{"formula": "Pd3PtAu2 intermetallic", "sg": "Cmmm", "xc": "r²SCAN", "formation enthalpy [eV atom⁻¹]": 0.0}
{"formula": "Cs4CuAgP2", "sg": "C2/m", "xc": "r2SCAN+rVV10", "formation enthalpy [eV atom⁻¹]": -0.4}
{"formula": "YScAg4 intermetallic", "sg": "Cmmm", "xc": "r²SCAN", "formation enthalpy [eV atom⁻¹]": -0.3}
{"formula": "potassium thallium actinium oxide (K3TlAc2O6)", "sg": "C2/m", "xc": "r²SCAN", "formation enthalpy [eV atom⁻¹]": -2.2}
{"formula": "gadolinium iron americium oxide (Gd3Fe4AmO12)", "sg": "Pm", "xc": "r2SCAN+U", "formation enthalpy [eV atom⁻¹]": -2.7}
{"formula": "potassium silver cadmium bromide (K2AgCdBr6)", "sg": "P21/c", "xc": "r2SCAN+rVV10", "formation enthalpy [eV atom⁻¹]": -1.2}
{"formula": "Ga4SnBi intermetallic", "sg": "F-43m", "xc": "r²SCAN", "formation enthalpy [eV atom⁻¹]": 0.2}
{"formula": "potassium lithium plutonium chloride (KLiPuCl6)", "sg": "P-31c", "xc": "r2SCAN+U", "formation enthalpy [eV atom⁻¹]": -2.1}
{"formula": "nickel manganese selenide (Ni2MnSe6)", "sg": "C2/m", "xc": "r2SCAN+rVV10", "formation enthalpy [eV atom⁻¹]": -0.4}
{"formula": "Ta2PdPt9 intermetallic", "sg": "P4/mmm", "xc": "r²SCAN", "formation enthalpy [eV atom⁻¹]": -0.6}
{"formula": "CuHg2AlS4", "sg": "I-4", "xc": "r²SCAN", "formation enthalpy [eV atom⁻¹]": -0.6}
{"formula": "Zr10RhSnSb4", "sg": "I422", "xc": "r²SCAN", "formation enthalpy [eV atom⁻¹]": -0.7}
{"formula": "BaCa2Zn2", "sg": "Cmmm", "xc": "r²SCAN", "formation enthalpy [eV atom⁻¹]": -0.2}
{"formula": "CaLaInGa intermetallic", "sg": "F-43m", "xc": "r²SCAN", "formation enthalpy [eV atom⁻¹]": -0.6}
{"formula": "Sc3HfNi4 intermetallic", "sg": "I4/mmm", "xc": "r²SCAN", "formation enthalpy [eV atom⁻¹]": -0.5}
{"formula": "K2NpI2Cl4", "sg": "I4/mmm", "xc": "r2SCAN+U", "formation enthalpy [eV atom⁻¹]": -1.9}
{"formula": "SrAu8Al4 intermetallic", "sg": "I4/mmm", "xc": "r²SCAN", "formation enthalpy [eV atom⁻¹]": -0.5}
{"formula": "sodium gallium phosphide (NaGaP)", "sg": "C2/m", "xc": "r²SCAN", "formation enthalpy [eV atom⁻¹]": -0.5}
{"formula": "copper zirconium tin sulfide (CuZrSnS4)", "sg": "Imma", "xc": "r²SCAN", "formation enthalpy [eV atom⁻¹]": -1.0}
{"formula": "CaAuIn3 intermetallic", "sg": "P21/m", "xc": "r²SCAN", "formation enthalpy [eV atom⁻¹]": -0.5}
{"formula": "KW2O2Br6", "sg": "Immm", "xc": "r2SCAN+U+rVV10", "formation enthalpy [eV atom⁻¹]": -1.2}
{"formula": "Pd5Ag2Bi2 intermetallic", "sg": "C2/m", "xc": "r²SCAN", "formation enthalpy [eV atom⁻¹]": -0.1}
{"formula": "ScPdCuIn intermetallic", "sg": "F-43m", "xc": "r²SCAN", "formation enthalpy [eV atom⁻¹]": -0.6}
{"formula": "C14H9Cl2N", "sg": "P-1", "xc": "r2SCAN+rVV10", "formation enthalpy [eV atom⁻¹]": 0.0}
{"formula": "strontium calcium copper oxide (SrCaCu2O4)", "sg": "I4/mmm", "xc": "r2SCAN+U", "formation enthalpy [eV atom⁻¹]": -2.0}
{"formula": "AgGe2Te4", "sg": "P-42m", "xc": "r2SCAN+rVV10", "formation enthalpy [eV atom⁻¹]": 0.0}
{"formula": "bismuth titanium sulfide (BiTiS2)", "sg": "P2/c", "xc": "r²SCAN", "formation enthalpy [eV atom⁻¹]": -1.1}
{"formula": "HfTi2Ru intermetallic", "sg": "P4/mmm", "xc": "r²SCAN", "formation enthalpy [eV atom⁻¹]": -0.4}
{"formula": "NiSc2NpO8", "sg": "C2/m", "xc": "r2SCAN+U", "formation enthalpy [eV atom⁻¹]": -2.7}
{"formula": "potassium copper oxide (K7Cu3O8)", "sg": "P-1", "xc": "r²SCAN", "formation enthalpy [eV atom⁻¹]": -1.2}
{"formula": "CaPt2Ga5", "sg": "Immm", "xc": "r²SCAN", "formation enthalpy [eV atom⁻¹]": -0.7}
{"formula": "Y2Au3Sn2 intermetallic", "sg": "R-3m", "xc": "r²SCAN", "formation enthalpy [eV atom⁻¹]": -0.8}